Computed values

* the reaction cyclo[C(CH2CH3)CH2CH2CH2CHCH]* → cyclo[C(CH2CH3)CH2CH2CHCHCH]* + H* on Ru(10-15): rev-vdW-DF2 (remark: this method missed its lab check) intrinsic activation energy of the surface step, from the adsorbed reactant 0.35 eV
* dissociation of adsorbed N(CH3)3 into adsorbed CH3N(CH2)CH3 and H on Mo(110): rev-vdW-DF2 (remark: this method missed its lab check) intrinsic activation energy of the surface step, from the adsorbed reactant 0.59 eV, transition-state energy relative to the gas-phase reactant -0.59 eV